Relaxed structures from a DFT study of one Hf atom on free-standing graphene with a six-atom hole (one ring) whose 6 rim atoms each carry one F

They can include metastable forms and reference structures, such as a clean host or a free molecule. Learned potentials proposed many of the starting structures, and made any amorphous part.

A slab (C66F6Hf), relaxed in r2SCAN+rVV10:
73
Lattice="14.7285 0 0 -7.3642 12.7552 0 0 0 14" pbc="T T F"
F 12.924 1.036 5.428
F 1.541 0.877 5.944
F 7.369 10.987 5.957
C 12.256 1.425 6.58
C 2.562 1.468 6.573
C 7.372 9.804 6.579
C 3.699 0.715 6.841
C 2.477 2.836 6.831
C 1.231 4.964 6.834
C 0.002 5.669 6.834
C -2.455 7.081 6.84
C 0.004 7.088 6.798
C 2.459 7.083 6.826
C -1.222 7.792 6.793
C 1.229 7.793 6.789
C -3.67 9.206 6.798
C -1.218 9.206 6.783
C 1.227 9.207 6.797
C 3.68 9.207 6.834
C 6.146 9.192 6.835
C 8.593 9.195 6.841
C -2.446 9.915 6.787
C 0.005 9.917 6.794
C 2.455 9.918 6.833
C -2.442 11.33 6.8
C 0.004 11.34 6.843
C 1.239 3.545 6.886
C -1.227 4.972 6.884
C -2.459 5.672 6.904
C 2.461 5.67 6.863
C -3.681 7.79 6.855
C 3.684 7.788 6.862
C -4.896 9.914 6.868
C 4.912 9.91 6.89
C 2.444 11.33 6.884
C -3.669 12.038 6.869
C -1.222 12.047 6.86
C 1.222 12.048 6.908
C 6.141 0.707 6.989
C 8.587 0.715 7.022
C 11.053 0.732 7.01
C 4.917 1.423 6.993
C 4.914 2.837 7.028
C 12.254 2.817 7.004
C 3.692 3.546 6.985
C -1.23 3.557 6.987
C 11.023 3.556 7.045
C 3.683 4.964 6.982
C 11.037 4.961 7.014
C 4.907 5.67 7.035
C 9.813 5.673 7.043
C 4.906 7.083 6.982
C 7.364 7.081 7.025
C 9.822 7.084 6.983
C 6.139 7.784 6.985
C 8.59 7.786 6.99
C 3.667 12.04 6.989
C 7.358 1.42 7.051
C 9.798 1.43 7.053
C 7.357 2.839 7.096
C 9.8 2.845 7.07
C 0.003 2.95 7.073
C 6.137 3.548 7.084
C 8.578 3.55 7.097
C 6.135 4.961 7.085
C 8.584 4.964 7.091
C 7.359 5.667 7.081
C -4.823 11.288 7.07
C 4.808 11.277 7.081
F -0.017 1.614 7.547
F -5.888 11.905 7.608
F 5.948 11.964 7.57
Hf 12.742 1.164 8.572

A slab (C66F6Hf), relaxed in r2SCAN+rVV10:
73
Lattice="14.7285 0 0 -7.3642 12.7552 0 0 0 14" pbc="T T F"
F 1.5 0.867 5.624
F 7.343 11.039 5.65
F 13.23 0.842 5.651
C 2.544 1.47 6.195
C 12.191 1.474 6.2
C 0.003 7.094 6.234
C -1.224 7.797 6.226
C 1.226 7.797 6.247
C -1.22 9.211 6.234
C 7.371 9.822 6.199
C 0 9.919 6.247
C -1.222 4.971 6.302
C 1.228 4.97 6.316
C -2.457 5.675 6.33
C 0.004 5.675 6.273
C -2.455 7.087 6.275
C 2.464 7.08 6.31
C -3.679 7.792 6.33
C -3.67 9.212 6.302
C 1.216 9.207 6.269
C -2.448 9.922 6.273
C 2.452 9.92 6.331
C -2.447 11.335 6.316
C -0.001 11.35 6.311
C 3.694 0.719 6.425
C 11.032 0.736 6.429
C 2.47 2.841 6.424
C 12.266 2.844 6.413
C -1.221 3.562 6.429
C 1.229 3.561 6.438
C 2.464 5.672 6.358
C 3.692 7.774 6.38
C 3.698 9.2 6.359
C 6.153 9.187 6.428
C 8.595 9.202 6.412
C -4.891 9.918 6.429
C 2.452 11.359 6.36
C -3.667 12.04 6.438
C -1.221 12.054 6.358
C 1.213 12.068 6.381
C 6.141 0.711 6.508
C 8.582 0.717 6.511
C 4.914 1.425 6.541
C 9.809 1.437 6.534
C 3.691 3.545 6.541
C 11.042 3.551 6.522
C 3.686 4.964 6.508
C 11.051 4.97 6.479
C 9.825 5.674 6.533
C 4.912 7.075 6.511
C 9.829 7.087 6.478
C 6.148 7.777 6.533
C 8.596 7.788 6.521
C 4.926 9.903 6.484
C 3.675 12.07 6.485
C 7.358 1.422 6.56
C 4.914 2.838 6.574
C 7.364 2.842 6.611
C 9.816 2.846 6.559
C 6.141 3.547 6.611
C 8.587 3.551 6.602
C 6.142 4.958 6.611
C 8.594 4.963 6.598
C 4.91 5.663 6.56
C 7.368 5.662 6.602
C 7.372 7.079 6.559
C 0.002 2.944 6.67
C -4.815 11.286 6.67
C 4.812 11.283 6.868
F 0.002 1.749 7.264
F -5.849 11.883 7.264
F 5.891 11.905 7.405
Hf 3.4 10.464 8.376

A slab (C66F6Hf), relaxed in r2SCAN+rVV10:
73
Lattice="14.7285 0 0 -7.3642 12.7552 0 0 0 14" pbc="T T F"
F 1.69 0.981 5.433
F 7.338 10.995 5.742
F 13.194 0.861 5.753
C 12.152 1.455 6.337
C 7.334 9.796 6.329
C -2.485 7.07 6.528
C -0.028 7.077 6.502
C 2.429 7.072 6.548
C -1.255 7.78 6.49
C 1.197 7.78 6.498
C -3.701 9.191 6.548
C -1.251 9.194 6.502
C 1.194 9.194 6.486
C 3.645 9.193 6.511
C -0.029 9.903 6.498
C 2.421 9.902 6.497
C -0.026 11.324 6.549
C 2.42 11.317 6.513
C 11.006 0.701 6.574
C 2.405 1.39 6.574
C 12.227 2.823 6.58
C -1.259 3.536 6.638
C -1.255 4.956 6.551
C 1.199 4.963 6.63
C -2.487 5.655 6.569
C -0.029 5.66 6.553
C 2.431 5.659 6.632
C -3.711 7.775 6.567
C 3.654 7.775 6.563
C 6.109 9.181 6.571
C 8.557 9.178 6.573
C -4.933 9.898 6.631
C -2.479 9.902 6.552
C 4.869 9.9 6.599
C -2.468 11.313 6.629
C -1.249 12.033 6.631
C 1.195 12.034 6.564
C 3.644 12.023 6.601
C 6.116 0.693 6.738
C 8.561 0.692 6.691
C 9.785 1.408 6.702
C 9.786 2.822 6.734
C 11.008 3.532 6.704
C 11.017 4.95 6.687
C 3.658 4.951 6.74
C 9.792 5.655 6.732
C 4.879 7.069 6.69
C 7.336 7.065 6.731
C 9.794 7.067 6.685
C 6.111 7.771 6.7
C 8.561 7.769 6.7
C 3.668 0.699 6.807
C 4.89 1.405 6.791
C 7.34 1.403 6.751
C 2.438 2.83 6.811
C 4.891 2.824 6.795
C 7.339 2.822 6.791
C 3.661 3.534 6.795
C 6.112 3.53 6.8
C 8.559 3.531 6.778
C 1.205 3.552 6.786
C 6.113 4.946 6.792
C 8.563 4.945 6.779
C 7.337 5.648 6.777
C 4.883 5.657 6.752
C 4.795 11.272 6.82
C -3.688 12.025 6.781
C -0.039 2.944 6.88
C -4.837 11.251 6.871
F -0.044 1.654 7.423
F -5.959 11.891 7.407
F 5.847 11.877 7.388
Hf 1.87 1.074 8.568

A slab (C66F6Hf, net moment 2 μB), relaxed in r2SCAN+rVV10:
73
Lattice="14.7285 0 0 -7.3642 12.7552 0 0 0 14" pbc="T T F"
F 13.856 0.286 5.157
F 1.547 0.845 5.922
F 7.278 11.033 6.303
C 2.596 1.515 6.528
C 2.451 2.877 6.712
C 1.173 3.563 6.724
C 3.71 0.745 6.8
C -0.046 2.87 6.785
C 1.202 4.982 6.808
C -0.02 5.697 6.83
C -0.016 7.116 6.84
C -1.24 7.822 6.839
C -1.233 9.234 6.827
C -2.461 9.943 6.815
C -2.445 11.356 6.799
C -1.241 3.59 6.913
C 3.672 3.569 6.94
C -1.249 5 6.885
C -2.479 5.705 6.947
C 2.433 5.687 6.905
C -2.476 7.115 6.891
C 2.434 7.1 6.931
C -3.7 7.818 6.927
C 1.208 7.819 6.875
C -3.688 9.234 6.858
C 1.208 9.233 6.907
C 7.328 9.817 6.903
C -0.01 9.944 6.86
C -0.002 11.367 6.9
C -3.664 12.067 6.854
C -1.221 12.075 6.869
Hf -0.406 0.704 7
C 6.143 0.732 6.992
C 4.922 1.451 6.964
C 4.9 2.862 7.012
C 3.66 4.984 7.004
C 3.656 7.8 7.033
C 8.573 9.222 7.038
C -4.912 9.941 6.965
C 2.433 9.942 7.012
C 1.216 12.076 7.021
C 8.585 0.735 7.117
C 7.361 1.441 7.093
C 7.351 2.862 7.148
C 12.238 2.869 7.086
C 6.126 3.569 7.119
C 11.022 3.58 7.118
C 11.025 4.998 7.056
C 4.884 5.684 7.126
C 9.802 5.7 7.116
C 9.806 7.112 7.079
C 8.573 7.81 7.15
C 3.644 9.217 7.056
C -4.805 11.316 7.1
C 2.437 11.359 7.083
C 9.813 1.449 7.207
C 12.266 1.474 7.216
C 9.804 2.864 7.18
C 8.573 3.57 7.176
C 6.12 4.979 7.164
C 8.573 4.984 7.175
C 7.346 5.683 7.192
C 4.88 7.094 7.155
C 7.347 7.101 7.199
C 6.114 7.794 7.219
C 6.109 9.205 7.157
C 4.863 9.914 7.215
C 11.056 0.765 7.285
C 3.646 12.07 7.302
C 4.754 11.264 7.482
F -5.838 11.967 7.695
F 5.863 11.839 8.08
F 0.187 0.901 8.843

A slab (C66F6), relaxed in r2SCAN+rVV10:
72
Lattice="14.7285 0 0 -7.3642 12.7552 0 0 0 14" pbc="T T F"
F 1.474 0.852 6.193
F 13.204 0.858 6.175
F 7.343 11.007 6.174
C 12.159 1.455 6.75
C 7.339 9.803 6.748
C 2.515 1.454 6.77
C -0.027 7.077 6.809
C -1.253 7.781 6.809
C 1.199 7.781 6.8
C -1.25 9.195 6.81
C 1.195 9.195 6.797
C -0.027 9.904 6.8
C 2.424 9.904 6.832
C -1.253 4.954 6.892
C 1.198 4.954 6.892
C -2.487 5.657 6.922
C -0.027 5.659 6.856
C 2.432 5.657 6.919
C -2.485 7.07 6.868
C 2.43 7.069 6.856
C -3.71 7.774 6.922
C 3.655 7.774 6.904
C -3.701 9.195 6.891
C 3.647 9.195 6.865
C -2.478 9.904 6.856
C -2.476 11.317 6.892
C -0.028 11.327 6.857
C 2.422 11.318 6.866
C -1.25 12.035 6.92
C 1.195 12.035 6.905
C 3.666 0.702 6.998
C 11.008 0.703 6.971
C 2.44 2.825 6.998
C 12.233 2.826 6.985
C -1.253 3.544 7.01
C 1.198 3.543 7.015
C 6.112 9.183 6.97
C 8.563 9.182 6.984
C -4.923 9.899 7.01
C 4.869 9.9 6.983
C -3.698 12.023 7.016
C 3.643 12.023 6.984
C 6.114 0.69 7.065
C 8.56 0.691 7.053
C 4.888 1.408 7.106
C 7.337 1.399 7.112
C 9.786 1.408 7.087
C 4.886 2.822 7.136
C 9.788 2.822 7.125
C 3.663 3.531 7.106
C 11.011 3.531 7.097
C 3.654 4.951 7.064
C 11.019 4.951 7.065
C 4.879 5.656 7.111
C 9.794 5.656 7.116
C 4.877 7.069 7.052
C 7.337 7.066 7.124
C 9.797 7.069 7.065
C 6.111 7.772 7.086
C 8.562 7.772 7.096
C 7.337 2.821 7.169
C -0.028 2.924 7.246
C 6.114 3.531 7.17
C 8.559 3.531 7.166
C 6.111 4.945 7.169
C 8.562 4.944 7.169
C 7.337 5.649 7.166
C -4.848 11.27 7.246
C 4.792 11.271 7.216
F -0.03 1.723 7.826
F -5.889 11.868 7.825
F 5.83 11.87 7.801
